* NbSbSr$_{2}$Te$_{6}$ [P$\bar{3}$m1]: MACE-MPA-0 (machine-learned potential) energy of formation -0.65 eV per atom
* PbTi2HfS6 [P4/mmm]: DFT-r2SCAN (remark: doubtful: it includes the strain energy of another functional's geometry) energy of formation -0.86 eV per atom
* Li$_{2}$NbSe$_{6}$Ta [R$\bar{3}$]: DFT-r2SCAN (remark: doubtful: it includes the strain energy of another functional's geometry) energy of formation -0.89 eV per atom
* CHfP$_{3}$Ti$_{3}$ [R3m]: DFT-PBE energy of formation -1.00 eV per atom
* ScAgSe2 [R3m]: SevenNet-l3i5+D3(BJ) (machine-learned potential) energy of formation -1.09 eV per atom
* HfMoS$_{4}$ [P$\bar{4}$m2]: PET-OMat-S (machine-learned potential) energy of formation -0.70 eV per atom
* CN$_{2}$Ta$_{2}$Ti [Amm2]: DFT-PBE energy of formation -0.90 eV per atom
* BaCaNb$_{2}$O$_{6}$ [P4/mmm]: DFT (LDA) (remark: doubtful: it includes the strain energy of another functional's geometry) energy of formation -3.23 eV per atom